First-principles data

CaVSi2O6 [C2/c], at 300 K
functional: r2SCAN+U
a-axis κ$_{ph}$ within one 100 nm crystallite: 5.0 W/m·K
κ$_L$ along b in a single 100 nm grain: 4.2 W/m·K
κ$_L$ ∥ c (within one 100 nm grain): 8.3 W/m·K

trigonal CdSb$_2$O$_6$ [#162], at 300 K
functional: DFT (r2SCAN)
a-axis κ$_{ph}$ within one 100 nm crystallite: 7.5 W/m·K
κ$_L$ along b in a single 100 nm grain: 7.5 W/m·K
κ$_L$ ∥ c (within one 100 nm grain): 3.9 W/m·K

monoclinic IrPTe [#14], at 300 K
functional: DFT (r2SCAN)
a-axis κ$_{ph}$ within one 100 nm crystallite: 15 W/m·K
κ$_L$ along b in a single 100 nm grain: 15 W/m·K
κ$_L$ ∥ c (within one 100 nm grain): 17 W/m·K

monoclinic Cu$_2$ZnSiSeS$_3$ [#8], at 600 K
functional: DFT (r2SCAN)
a-axis κ$_{ph}$ within one 100 nm crystallite: 1.8 W/m·K
κ$_L$ along b in a single 100 nm grain: 1.7 W/m·K
κ$_L$ ∥ c (within one 100 nm grain): 1.6 W/m·K

LaSbO4 [P21/c], at 600 K
functional: DFT (r2SCAN)
a-axis κ$_{ph}$ within one 100 nm crystallite: 1.5 W/m·K
κ$_L$ along b in a single 100 nm grain: 1.5 W/m·K
κ$_L$ ∥ c (within one 100 nm grain): 1.2 W/m·K

monoclinic magnesium hydrogen selenite [#14], at 300 K
functional: DFT (r2SCAN)
a-axis κ$_{ph}$ within one 100 nm crystallite: 2.8 W/m·K
κ$_L$ along b in a single 100 nm grain: 2.0 W/m·K
κ$_L$ ∥ c (within one 100 nm grain): 2.5 W/m·K

orthorhombic Na$_2$CuScF$_7$ [#62], at 300 K
functional: DFT (r2SCAN)
a-axis κ$_{ph}$ within one 100 nm crystallite: 1.4 W/m·K
κ$_L$ along b in a single 100 nm grain: 1.4 W/m·K
κ$_L$ ∥ c (within one 100 nm grain): 1.2 W/m·K

orthorhombic MnSc$_2$TeO$_8$ [#65], at 300 K
functional: r2SCAN+U
a-axis κ$_{ph}$ within one 100 nm crystallite: 12 W/m·K
κ$_L$ along b in a single 100 nm grain: 8.6 W/m·K
κ$_L$ ∥ c (within one 100 nm grain): 17 W/m·K

Ba2WMoO8 [I-4], at 600 K
functional: DFT (r2SCAN)
a-axis κ$_{ph}$ within one 100 nm crystallite: 1.2 W/m·K
κ$_L$ along b in a single 100 nm grain: 1.2 W/m·K
κ$_L$ ∥ c (within one 100 nm grain): 1.1 W/m·K

monoclinic Mg$_4$ZnO$_5$ [#12], at 300 K
functional: DFT (r2SCAN)
a-axis κ$_{ph}$ within one 100 nm crystallite: 8.7 W/m·K
κ$_L$ along b in a single 100 nm grain: 12 W/m·K
κ$_L$ ∥ c (within one 100 nm grain): 7.6 W/m·K

Nb2O5 [P212121], at 300 K
functional: DFT (r2SCAN)
a-axis κ$_{ph}$ within one 100 nm crystallite: 2.6 W/m·K
κ$_L$ along b in a single 100 nm grain: 1.8 W/m·K
κ$_L$ ∥ c (within one 100 nm grain): 2.2 W/m·K

monoclinic TlSbP$_2$S$_6$ [#4], at 300 K
functional: r2SCAN+rVV10
a-axis κ$_{ph}$ within one 100 nm crystallite: 0.45 W/m·K
κ$_L$ along b in a single 100 nm grain: 0.41 W/m·K
κ$_L$ ∥ c (within one 100 nm grain): 0.45 W/m·K